formula & space group & system & theory & nearest-neighbor distance averaged over all atoms [Å] & vertical height h between the lowest and highest atoms [Å] & average interlayer spacing [Å] \\
\hline
MoSTe & Imm2 & free-standing 2D crystal, 2-layer & r²SCAN+rVV10 & 2.505 & 10.76 & 6.984 \\